Calculated properties

Compound	System	Functional	Remark	Result
an adlayer of vtms on Al/Cu-terminated θ-CuAl2(101)	1.88 nm² cell, vtms: vinyltrimethylsilane, SiC5H12	rev-vdW-DF2	not checked against measurements; the surface itself rearranges; a forced packing, past saturation	average E_ads at 3.7 adsorbates/nm², negative for exothermic adsorption -0.35 eV; average E_ads at 4.3 adsorbates/nm², negative for exothermic adsorption 0.08 eV
an adlayer of NO on Ir(100)	1.19 nm² cell	rev-vdW-DF2	-	average E_ads at 11.8 adsorbates/nm², negative for exothermic adsorption -2.39 eV; average E_ads at 13.4 adsorbates/nm², negative for exothermic adsorption -2.29 eV